HSE06@PBE run on MoSe2, 2D form finished: computed electronic band gap = 2.07 eV
PBEsol run on Hg3Zn3STe5 in P3m1 finished: formation energy from the elements = -0.23 eV/atom
PBE run on TaNb3P4 in C2/m finished: density of states N(E) averaged over approximately EF ± 0.2 eV = 0.705 states/eV per atom
PBE run on MgZnSiO4 in C2/m, uniaxial strain ∥ [010]: -3%, transverse dimensions constant finished: conduction-band effective mass = 0.37 m_e